{"formula": "Fe₄LiMnO₈", "sg": "C2/m", "xc": "PBE+U", "magnetic moment [μB/atom]": 0.3}